Computed values

At the r2SCAN level, the 30-degree Shockley partial in GaP in F-43m, cubic (Burgers vector 1/6⟨112⟩, line along ⟨110⟩, glide plane (111), core structure: glide set, with its core atoms paired along the line, dipole array with cores 19 Å apart) (remark: not checked against measurements) shows a shortest Ga-P bond length at the Ga core of 2.32 Å, a max. Ga-P bond length, Ga core of 2.46 Å and a homonuclear Ga-Ga bond length, Ga core of 2.48 Å.